First-principles data

Q: What does r²SCAN molecular dynamics give for a lattice N atom given an initial recoil energy in disilicon dinitride oxide (sinoite, lattice axes ordered c < b < a, site with 3 bonds to Si, 200-atom cell, 0 K, primary knock-on directed roughly 3° off [001], 63° from the nearest bond direction, line passing 0.2 Å from the N atom 4.8 Å ahead) (remark: this method missed its lab check in oxides; from the kinematics of one head-on collision with a free atom)?
A: The threshold H ion energy for any lasting displacement damage is 236 eV, the threshold He ion energy for any lasting displacement damage is 85.3 eV, the threshold B ion energy for any lasting displacement damage is 60.0 eV, the threshold F ion energy for any lasting displacement damage is 60.4 eV, the threshold Ar ion energy for any lasting displacement damage is 76.7 eV and the threshold As ion energy for any lasting displacement damage is 111 eV.

Task: estimate the r²SCAN molecular dynamics result for a recoiling S atom in WS2 (2H polytype, bonded to 3 W, 150-atom cell at 0 K, at r2SCAN+rVV10's lattice, kicked along [-1 0.24 0.76 0.03], 38° from pointing at a bonded neighbour, on a line that passes 0.9 Å from the S atom 3.0 Å ahead) (remark: not checked against measurements; from the kinematics of one head-on collision with a free atom).
Answer: threshold H ion energy for any lasting displacement damage 167 eV, threshold He ion energy for any lasting displacement damage 49.9 eV, threshold B ion energy for any lasting displacement damage 26.1 eV, threshold F ion energy for any lasting displacement damage 21.1 eV, threshold Ar ion energy for any lasting displacement damage 19.9 eV and threshold As ion energy for any lasting displacement damage 23.5 eV

Task: estimate the r²SCAN molecular dynamics result for a lattice Ga atom given an initial recoil energy in ordered In0.5Ga0.5As (CuAu-ordered zinc-blende lattice, recoiling atom coordinated by 4 As, 144-atom supercell at 0 K, launched along [0.32 -1 -0.62] (23° from the nearest bonded neighbour), 1.0 Å impact parameter on the As atom 2.3 Å ahead) (remark: not checked against measurements; from the kinematics of one head-on collision with a free atom).
Answer: threshold H ion energy for any lasting displacement damage 422 eV, threshold He ion energy for any lasting displacement damage 115 eV, threshold B ion energy for any lasting displacement damage 51.0 eV, threshold F ion energy for any lasting displacement damage 35.2 eV, threshold Ar ion energy for any lasting displacement damage 25.6 eV and threshold As ion energy for any lasting displacement damage 23.7 eV

Task: estimate the r²SCAN molecular dynamics result for a recoiling O atom in InGaZnO4 (layered, Ga/Zn-ordered structure, axes b < a < c, bonded to 3 In and 1 Zn, 182-atom cell at 0 K, kicked about 3° off [010], 43° from pointing at a bonded neighbour, on a line that passes 0.2 Å from the O atom 3.3 Å ahead) (remark: this method missed its lab check in oxides; may be off, as a trajectory didn't conserve energy well; may depend on the k-points and the cell's size; from the kinematics of one head-on collision with a free atom).
Answer: threshold H ion energy for any lasting displacement damage 61.4 eV, threshold He ion energy for any lasting displacement damage 21.4 eV, threshold B ion energy for any lasting displacement damage 14.2 eV, threshold F ion energy for any lasting displacement damage 13.8 eV, threshold Ar ion energy for any lasting displacement damage 16.8 eV and threshold As ion energy for any lasting displacement damage 23.6 eV

Task: estimate the r²SCAN molecular dynamics result for a lattice Sb atom given an initial recoil energy in antimony(III) telluride (tetradymite, 140-atom cell, T = 0 K, lattice relaxed with r2SCAN+rVV10, knock-on atom with 6 Te neighbours, direction about 3° from pointing straight at one of them, 3° from pointing straight at a bonded neighbour, 54° to the c axis, 0.1 Å miss distance from the Te atom 3.0 Å ahead) (remark: not checked against measurements; from the kinematics of one head-on collision with a free atom).
Answer: threshold H ion energy for any lasting displacement damage 421 eV, threshold He ion energy for any lasting displacement damage 111 eV, threshold B ion energy for any lasting displacement damage 45.7 eV, threshold F ion energy for any lasting displacement damage 29.3 eV, threshold Ar ion energy for any lasting displacement damage 18.4 eV and threshold As ion energy for any lasting displacement damage 14.5 eV